Computed values

With DFT (r2SCAN), we obtain for Zn₅Ga₆ (C2/m) an interband ε2 (0.5 eV) of 91, an interband ε2 (0.75 eV) of 78, an interband ε2 (1 eV) of 74, an interband ε2 (1.25 eV) of 63, an interband ε2 (1.5 eV) of 61 and an interband ε2 (2 eV) of 45.
Calculations on YSc₄ (I4/mmm) with DFT (r2SCAN) yield an interband ε2 (3 eV) of 9.5 and an interband ε2 (5 eV) of 3.4.
With DFT (r2SCAN), we obtain for Rh2Pt6Sn (P42/mnm) an interband ε2 (3 eV) of 13 and an interband ε2 (5 eV) of 5.9.
Calculations on SrZrAs₂ (R3̄m) with r²SCAN+rVV10 yield an interband ε2 (0.5 eV) of 1.1, an interband ε2 (0.75 eV) of 1.1, an interband ε2 (1 eV) of 13, an interband ε2 (1.25 eV) of 23, an interband ε2 (1.5 eV) of 19 and an interband ε2 (2 eV) of 14.
With r²SCAN+rVV10, we obtain for Ce₃TiSb₅ (P6₃/mcm) an interband ε2 (0.5 eV) of 36, an interband ε2 (0.75 eV) of 30, an interband ε2 (1 eV) of 20, an interband ε2 (1.25 eV) of 20, an interband ε2 (1.5 eV) of 22 and an interband ε2 (2 eV) of 21.
Calculations on Ba₂AgZn₄Al₃ (P4̄m2) with DFT (r2SCAN) yield an interband ε2 (3 eV) of 11 and an interband ε2 (5 eV) of 4.1.
With DFT (r2SCAN), we obtain for Ba₂ScIrO₆ (Fm3̄m) an interband ε2 (0.5 eV) of 2.2, an interband ε2 (0.75 eV) of 0.40, an interband ε2 (1 eV) of 0.08, an interband ε2 (1.25 eV) of 0.01, an interband ε2 (1.5 eV) of 0.01 and an interband ε2 (2 eV) of 1.3.
With DFT (r2SCAN), we obtain for VCoNiPt (Pmmm) an interband ε2 (0.5 eV) of 54, an interband ε2 (0.75 eV) of 39, an interband ε2 (1 eV) of 33, an interband ε2 (1.25 eV) of 39, an interband ε2 (1.5 eV) of 45 and an interband ε2 (2 eV) of 53.